DFT results

* 4H-CSi, carbon self-interstitial (C_{i}), 4H polytype, charge 0, Cs symmetry, local vibrational mode: the highest of 4, mainly a stretch of C-C: HSE06 at r2SCAN's lattice (remark: the ground state's spin is unsure) harmonic wavenumber 1494 1/cm
* gas-phase SiO⁺ production via e⁻ + SiO(OH) → SiO⁺ + OH + 2e⁻: PBE0-D3(BJ)//ωB97X-D3(BJ) (remark: not checked against measurements) thermodynamic threshold energy at 0 K 14.11 eV
* a-Si3N4 surface bearing 4.3 NH2 groups and 4.3 NH groups per nm², (1,3-cyclohexadiene)(p-cymene)ruthenium adsorbed on a full inhibitor layer of acetylacetone (enol) (bound by Hacac + NH2* → C5H7O2* + NH3; 3.4 per nm²), less one molecule per cell,, 1.16 nm² of surface per supercell: transition-state theory on r2SCAN+rVV10 (remark: not checked against measurements; crowded by its periodic images; one patch of a glass that a learned potential made; the slab has a lower form; with estimated vibrations) Arrhenius activation energy for molecular desorption (250 °C) 0.76 eV, log10 of the frequency factor for molecular desorption in s⁻¹ at 250 °C 18.9, log10 of the molecular desorption rate constant in s⁻¹ at 150 °C 9.9, log10 of the molecular desorption rate constant in s⁻¹ at 250 °C 11.6, log10 of the molecular desorption rate constant in s⁻¹ at 350 °C 12.8
* α-Al2O3 (R-3c), F on O's site: r2SCAN with HSE06 band edges (remark: a charge may not be stable; the host's gap may be too narrow; the carriers probably lie mostly on the host's atoms; this method missed its lab check) ε(1+/1−) − Ev 7.67 eV, Ec − ε(1+/1−) 0.44 eV
* the reaction NH* + O* → OH* + N* on Ru(0001): harmonic transition-state theory on r2SCAN+rVV10//rev-vdW-DF2 (remark: the same calculation in rev-vdW-DF2 missed its lab check on barriers) 200 °C forward rate constant per site at unit coverages, log10(k/s⁻¹) -4.9, 300 °C forward rate constant per site at unit coverages, log10(k/s⁻¹) -1.7, 400 °C forward rate constant per site at unit coverages, log10(k/s⁻¹) 0.5, log10 of the reverse reaction rate per site in s⁻¹ at unit coverages and 300 °C 2.5
* adsorbate-free TiN(100) paired with non-crystalline SiO2 bearing 4.1 OH per square nanometre, initial uptake of tetraisopropoxohafnium with no inhibitor, p_precursor = 10 Pa: transition-state theory on optB88-vdW//r2SCAN+rVV10 (no better than guessing on published processes) (remark: r2SCAN+rVV10 missed its lab check on sticking probabilities; first steps on ideal surfaces, not a film's selectivity; one patch of a glass that a learned potential made; the slab has a lower form; this approach missed its lab check on selectivity; uptake on TiN(100) may be too high) orders of magnitude in uptake-rate ratio, TiN(100) over SiO2, at 150 °C 0.0, orders of magnitude in uptake-rate ratio, TiN(100) over SiO2, at 250 °C 0.0, orders of magnitude in uptake-rate ratio, TiN(100) over SiO2, at 350 °C 0.0
* HF2⁻-induced Si–H bond rupture in SiH(SiH3)2-H (a molecular model of silicon) in aqueous media, 1 further explicit water, etchant at 1 mol/L, associative path: PBE0-D3(BJ)/SMD//B3LYP-D4 (remark: this method missed its lab check; B3LYP-D4 and ωB97M-V disagree, so the saddle may be misplaced; with so few waters the separated reactants lie too high, so the etchant seems too reactive) largest free energy barrier at 25 °C measured from the reactants or any preceding minimum 89.8 kJ/mol, log10 of the Eyring rate constant per bond (s⁻¹) at 25 °C and 1 M etchant -2.9
* gas-phase oxidative addition RhCp + H2O → RhHCp(OH): transition-state theory with Eckart tunneling on ωB97M-V//ωB97X-D3(BJ) (remark: this method missed its lab check on rates; needs a change of spin, so may be far slower; may be far slower at low pressure) log10 of the high-pressure-limit rate constant (cm³ molecule⁻¹ s⁻¹) for the singlet pathway at 100 °C -18.8, log10 of the high-pressure-limit rate constant (cm³ molecule⁻¹ s⁻¹) for the singlet pathway at 200 °C -17.6, log10 of the high-pressure-limit rate constant (cm³ molecule⁻¹ s⁻¹) for the singlet pathway at 300 °C -16.8, log10 of the high-pressure-limit rate constant (cm³ molecule⁻¹ s⁻¹) for the singlet pathway at 400 °C -16.2
* gaseous ZnFI, name: fluoroiodozinc: ωB97M-V//ωB97X-D3(BJ) I 5p character of the vertically ionized orbital 98 %, RMS radius of the orbital vacated by vertical ionization 1.5 Å
* short-circuited capacitor of tetragonal P4mm PbTiO3(001) with Rh-terminated RhAl(001) electrodes, 16 cation planes thick, ending in TiO2 below and PbO above, CsCl-type RhAl strained to fit the film, abrupt single-domain model, polarized toward the top interface, at the interface that the polarization points away from: r2SCAN+rVV10 (remark: not checked against measurements; the electrode is strained by up to 7.8%) d_int (last cation plane of the film to first plane of the electrode) 2.37 Å, Δz_buckling (first electrode layer) 0.00 Å, total Bader charge in the interface-side half of the electrode slab 2.58 e/nm², average Bader charge per O atom in the film's outermost O layer -1.14 e, Δz_max of the film's O beyond its outermost cations 0.33 Å
* CH2CCH* fragmentation step giving CH2C* + CH* on a TiN(100) slab with an N/Ti mixed termination: optB88-vdW//rev-vdW-DF2 (remark: the same calculation in rev-vdW-DF2 missed its lab check) reaction barrier measured from the adsorbed reactant 2.11 eV
* nitrogen on the oxygen site near the interface of a-Al2O3 on a-InGaZnO4, at a depth of 2.7 Å in amorphous InGaZnO4 from interface 2: HSE06 (remark: one site in one model; shallow levels aren't counted; includes a wider rearrangement of the stack) energetically favored charge state with the Fermi level at the top of the valence band of amorphous InGaZnO4 3 e, stable charge state with the Fermi level at the conduction band minimum of a-InGaZnO4 -1 e